DFT results

According to transition-state theory on r2SCAN+rVV10 (no better than guessing on published processes), the initial uptake of bis(cyclopentadienyl)cobalt with no inhibitor on bare Cu(111) versus amorphous Si3N4 with 4.3 NH2 and 4.3 NH per nm² (precursor at 10 Pa) (remark: this method missed its lab check on sticking probabilities; first steps on ideal surfaces, not a film's selectivity; one patch of a glass that a learned potential made; the slab has a lower form; this approach missed its lab check on selectivity; uptake on Cu(111) may be too high; uptake on Si3N4 may be too low) has a log10 of the uptake rate on Cu(111) over that on Si3N4 (150 °C) of 11.4, a log10 of the uptake rate on Cu(111) over that on Si3N4 (250 °C) of 8.6 and a log10 of the uptake rate on Cu(111) over that on Si3N4 (350 °C) of 7.2.